Within r2SCAN+rVV10, wurtzite AlN with Sc on 33.3% of the cation sites, with the dopants filling adjacent basal planes in turn (stress-free, Al32Sc16N48 cell, uniform polarization reversal through the layered hexagonal structure) is found to have a spontaneous polarization (half the charge switched along c) of 119.3 μC/cm², a mean travel of the anions relative to the cations of 1.187 Å and an effective charge of an anion over its travel of -2.92 e.

gaseous TiBr3 (name: titanium tribromide) was studied in ωB97M-V//ωB97X-D3(BJ) (remark: not checked against measurements), where its vertical electron affinity equals 1.99 eV, its adiabatic electron affinity equals 2.45 eV and its anion vertical detachment energy equals 2.87 eV.

Within HSE06, an As_La center in A-type La2O3 (remark: r2SCAN misplaces the host's 4f levels; the host's gap may be too narrow) is found to have a transition level above valence band (+2/0) of 2.42 eV and a transition level below conduction band (+2/0) of 2.86 eV.

Within ωB97M-V//ωB97X-D3(BJ), the gas-phase dissociation TiCl(OEt)⁺ → TiCl + OEt⁺ (rearranged) (remark: not checked against measurements; unsure, as CCSD(T) disagrees) is found to have a dissociation energy at 0 K of 3.95 eV.

gaseous Ru(allyl)Cl(CO)2 (name: (allyl)dicarbonylchlororuthenium) was studied in ωB97M-V//ωB97X-D3(BJ), where its ground-state spin multiplicity equals 1.

gaseous CH3OH (10 Pa in N2 carrier gas at 100 Pa) was studied in unimolecular rate theory on CCSD(T)//PBE0-D3(BJ) (remark: the same calculation in ωB97M-V missed its lab check on main-group rates), where its log10 of an upper bound on the total one-step unimolecular decomposition rate in s⁻¹ (100 °C) equals -37.7, its log10 of an upper bound on the total one-step unimolecular decomposition rate in s⁻¹ (200 °C) equals -26.8, its log10 of an upper bound on the total one-step unimolecular decomposition rate in s⁻¹ (300 °C) equals -19.7 and its log10 of an upper bound on the total one-step unimolecular decomposition rate in s⁻¹ (400 °C) equals -14.8.

CH3CH(CH3)NCH2 adsorbed on Ni/Si-terminated NiSi(111) was studied in detailed balance with unit sticking on RPBE//rev-vdW-DF2 (remark: the same calculation in rev-vdW-DF2 missed its lab check on binding energies), where its log10 of the desorption rate constant in s⁻¹ (200 °C) equals 5.9, its log10 of the desorption rate constant in s⁻¹ (300 °C) equals 8.1 and its log10 of the desorption rate constant in s⁻¹ (400 °C) equals 9.6.

Within r2SCAN-D4//ωB97X-D3(BJ), the gas-phase dissociative ionization e⁻ + Hf(NH2)(NMe2)2 → Hf(NMe2)2⁺ + NH2 + 2 e⁻ (remark: not checked against measurements) is found to have a thermochemical threshold energy at 0 K of 9.96 eV.

gaseous Rh(Me-amd) (name: (N,N'-dimethylacetamidinato)rhodium) was studied in ωB97M-V//ωB97X-D3(BJ) (remark: a ground state's spin is unsure), where its Rh 4d share of the orbital emptied by vertical ionization equals 85 %, its Rh 5s share of the orbital emptied by vertical ionization equals 9 % and its root-mean-square radius of the orbital emptied by vertical ionization equals 1.2 Å.

Within r2SCAN+rVV10//rev-vdW-DF2, NO on the Si-terminated IrSi(011) surface (axes b < a < c) (remark: the same calculation in rev-vdW-DF2 missed its lab check on binding energies) is found to have a harmonic free energy of adsorption at 10 Pa (200 °C) of -0.23 eV, a harmonic free energy of adsorption at 10 Pa (300 °C) of 0.03 eV and a harmonic free energy of adsorption at 10 Pa (400 °C) of 0.29 eV.

The etch step *In + *OH + HCl(g) → *In-Cl + H2O(g) (HCl turning OH into H2O, with its Cl going to In; once the site has reacted with 1 HCl) on uncovered amorphous InGaZnO4 surface (surface unit cell of 1.16 nm²) was studied in rev-vdW-DF2//r2SCAN+rVV10 (remark: not checked against measurements; one patch of a glass that a learned potential made; other bonds change too; the reference surface relaxed to a lower form), where its reaction energy (from the separated reactants to the separated products) equals -0.18 eV, its reaction energy (from the separated reactants to the adsorbed products, before desorption) equals -1.32 eV and its desorption energy of the gaseous product equals 1.14 eV.

SiH2Cl(ads) → SiH2(ads) + Cl(ads) on the Ru(0001) surface was studied in optB88-vdW//rev-vdW-DF2 (remark: not checked against measurements), where its reaction energy (each species adsorbed separately) equals -0.55 eV.

an isolated neutral H–Zn atom pair (lowest state found, E(AB) − E(A) − E(B)) was studied in scalar-relativistic r2SCAN (remark: not checked against measurements), where its interaction energy (0.6 Å apart) equals 36.12 eV, its interaction energy (0.7 Å apart) equals 21.28 eV, its interaction energy (0.8 Å apart) equals 12.48 eV, its interaction energy (0.9 Å apart) equals 7.032 eV, its interaction energy (1 Å apart) equals 3.617 eV and its interaction energy (1.1 Å apart) equals 1.490 eV.

Within ωB97X-D3(BJ), an intermediate of the gas-phase reaction SiCl(CH3)3 + Si(NH2)4 → Si(CH3)3(NH2) + SiCl(NH2)3 (singlet, whose only reacting bonds are the old Si-N and the new Si-N; second reactant: a molecular model of an amino group; surface modeled: silicon nitride) is found to have an entropy at 298 K and 1 bar relative to the separated reactants of -159.7 J/(mol K), a Cl-H distance (additional bond between the two reactants) of 1.83 Å, a Cl-H Mayer bond order (additional bond between the two reactants) of 0.39 and a total Hirshfeld charge on the first reactant's atoms of -0.26 e.

A Si atom (in C3H7Cl2Si; bonded to C and 2 Cl, and to N of the surface) of the adsorbed product of the step N-H* + Si(nPr)Cl3 → N-Si(nPr)Cl2* + HCl on β-Si3N4(0001) with 6.0 NH2 and 6.0 NH per nm² (coverage 0.67 per nm²) was studied in r2SCAN ΔSCF on r2SCAN+rVV10 geometries (remark: its lab check passed, but had no case like this; the product may have lower forms), where its core-level Si 2p3/2 binding energy (from the vacuum level of the adsorbate-free surface, calibrated to one measured line) equals 106.33 eV, its core-level Si 2p3/2 binding-energy shift (relative to the substrate's own line) equals 1.66 eV, its initial-state part of the Si 2p3/2 shift (relative to the substrate's own line) equals 1.40 eV and its final-state (screening) part of the Si 2p3/2 shift (relative to the substrate's own line) equals 0.26 eV.

the gas-phase dissociative electron attachment e⁻ + MoO(Me-amd)2 → MoO(Me-amd)⁻ + Me-amd (Me-amd: N,N'-dimethylacetamidinato) was studied in ωB97M-V//ωB97X-D3(BJ) (remark: not checked against measurements; a ground state's spin is unsure), where its thermochemical threshold energy at 0 K equals 4.36 eV.

Within LDA, TiO2 (rutile) (film orientation: (111), strain: 50% of full match to WO2, space group: C2/c, axes: ideal rutile cell with a ≤ b, single domain, temperature: 0 K, fixed strain) (remark: the same calculation in r2SCAN+rVV10 missed its lab check; undoped rutile TiO2 comes out much too soft) is found to have a lowest principal static permittivity of 91.8, a middle principal static permittivity of 99.1 and a highest principal static permittivity of 246.

Within r2SCAN+rVV10, initially bare (100)-oriented MgO after a surface uptake of 0.7 × 10¹⁴ HF/cm² (surface unit cell of 1.41 nm²) (remark: from a provisional projection) is found to have a mean H-O ICOHP (added H bonded to 1 O) of -8.46 eV and a mean H-O bond order ICOBI (added H bonded to 1 O) of 0.63.

the gas-phase dissociative electron attachment e⁻ + Sn(OH)(acac) → Sn(acac)⁻ + OH (acac: acetylacetonato) was studied in ωB97M-V//ωB97X-D3(BJ) (remark: not checked against measurements; a ground state's spin is unsure), where its thermochemical threshold energy at 0 K equals 3.68 eV.

Within optB88-vdW//rev-vdW-DF2, the reaction Rh(CH3C(O)CHC(CH2)O)(acac)2* → Rh(acac)2* + CH3C(O)CHC(CH2)O* on Si-terminated MnP-type RhSi(011) (axes b < a < c) (acac: acetylacetonate) (remark: this method puts whole depositions too far uphill) is found to have a reaction energy (each species adsorbed separately) of -1.36 eV.

wurtzite AlN with 16.7% La on the cation sublattice ((0001) film, biaxial strain ε = 0%, one quasi-random cation arrangement in an Al40La8N48 cell) was studied in r2SCAN+rVV10, where its volume per cation site equals 23.68 Å³, its c/a ratio equals 1.600, its mean internal parameter u equals 0.3824 and its mean in-plane stress (positive if tensile) equals 0.0 GPa.

Al(CH3CH(CH2)CH3)2Cl(ad) → Al(CH3CH(CH2)CH3)2(ad) + Cl(ad) on Al3Ta(110) (Al-terminated) was studied in RPBE//rev-vdW-DF2, where its energy of the transition state relative to the gas-phase reactant equals 0.08 eV.

one nickel atom incorporated on the silicon sublattice of ScSi at 0.4 Å below the scandium-terminated (010) face (axes c < a < b) was studied in rev-vdW-DF2, where its height of Ni above the clean surface's top atoms equals -0.56 Å, its displacement of Ni from the lattice site equals 0.17 Å, its distance from Ni to the nearest Si equals 2.33 Å, its distance from Ni to the nearest Sc equals 2.65 Å, its Bader charge of Ni equals -1.56 e and its largest displacement of a host atom equals 0.13 Å.

A C atom (in C3H8N; bonded to 2 H, N and C; one of 2 alike) of reacted Hf(NEtMe)4 (split into C6H16HfN2 (on O and Si) and 2 × C3H8N (on Si)) on surface of dried amorphous SiO2, with exposed Si atoms under strain and 1.4 free OH per square nanometre (adsorption density 0.69 nm⁻²) was studied in r2SCAN+rVV10 (remark: one small patch, and a learned potential made the glass; the surface is metastable, as it has a lower form; other products may be lower), where its bond length C-H equals 1.10 Å, its bond length C-N equals 1.46 Å, its bond length C-C equals 1.52 Å and its height above the adsorbate-free surface's top heavy atom equals 0.5 Å.